| Compound | Symmetry | System | Theory | Result |
|---|---|---|---|---|
| CuGaSeS | I212121 | Si on Ga's site, in the growth that favours it most | r²SCAN with HSE06 band edges | formation energy E_f of the defect with charge +1 for a Fermi level at the top of the valence band -0.20 eV; formation energy E_f of the defect with charge 0 for a Fermi level at the top of the valence band 1.53 eV; formation energy E_f of the defect with charge -1 for a Fermi level at the top of the valence band 3.49 eV |
| hexagonal delafossite CuO₂Y | - | magnesium incorporated on the copper sublattice (MgCu), at the chemical potential limit most favorable to the defect | r²SCAN with HSE06 band edges | formation energy E_f of the defect with charge +1 for a Fermi level at the top of the valence band 0.94 eV; formation energy E_f of the defect with charge 0 for a Fermi level at the top of the valence band 3.45 eV; formation energy E_f of the defect with charge -1 for a Fermi level at the top of the valence band 6.05 eV; formation energy E_f of the defect with charge -2 for a Fermi level at the top of the valence band 9.67 eV; formation energy E_f of the defect with charge -3 for a Fermi level at the top of the valence band 12.91 eV |